Calculated properties

compound & system & method & remark & result \\
\hline
gas-phase dissociation Se(NH2)(NEt2) → Se(NEt2) + NH2 & - & ωB97M-V//ωB97X-D3(BJ) & not checked against measurements & 0 K bond dissociation energy 2.19 eV \\
alpha-gallium(III) nitride & $\mathrm{Ca_{Ga}}$–$\mathrm{H_{i}}$, charge +1, spin 1/2, about C1 symmetry, nucleus: Ca with 4 N at 2.20 to 2.28 Å, part of the defect, 2.28 Å from the atom with the most spin & DFT-HSE06 & the isotropic part lacks core polarization & a$_{iso}$ for calcium-43 -19.7 MHz; anisotropic ⁴³Ca hyperfine constant b (A∥ = a + 2b) -5.50 MHz \\
amorphous In-Zn mixed oxide with a molar In-to-Zn ratio of 1:5 & Zn atom (bonded to 4 O; 3.77 Å from the defect) at an O vacancy holding two H (charge 0; as two H on metals; the missing O was bonded to 2 In and 2 Zn; nearest metals Zn at 2.1 Å, Zn at 2.1 Å, In at 2.2 Å, In at 2.8 Å and Zn at 3.2 Å) & HSE06 on r²SCAN geometries & such values missed their lab check; a learned potential made the glass & C_Q(⁶⁷Zn) -11.8 MHz \\
HF-mediated Si–N bond cleavage in the Si(NH$_2$)$_2$(OH)-NHSiH$_3$ cluster model of SiN_x in water & etchant at 1 mol/L, no additional explicit waters, associative path & DLPNO-CCSD(T)/CBS//B3LYP-D4 plus ωB97M-V/SMD solvation & this method missed its lab check; the change with temperature is unreliable; probably overstates the barrier, as another protonated group would leave first; ωB97M-V's Si-N barriers are far below those from measured etch rates & log10 of the reaction rate per bond in 1/s from the Eyring equation at 80 °C with 1 M etchant -4.8 \\